Calculated properties

Formula & System & Functional & Remark & Lower bound on the imaginary frequency of the transition state [1/cm] \\
\hline
OH-covered a-SiO$_{2}$ with 4.1 OH nm⁻² & reaction O-SiHMe2* + H2O → O-SiMe2(OH)* + H2 (co-reactant's ligand exchange; following O-H* + SiH2Me2 → O-SiHMe2* + H2; the grafted Si is bonded to one O of the surface), surface cell area 1.45 nm² & r²SCAN+rVV10 & one patch of a glass that a learned potential made & 785 \\
otherwise H-terminated Si(110) & reaction GeH3SiH3(g) → GeH2SiH3* + H* (dissociative adsorption) at two bonded surface atoms (bare Si and bare Si), 1.25 nm² surface cell & r²SCAN+rVV10 & so low a frequency is only rough & 192 \\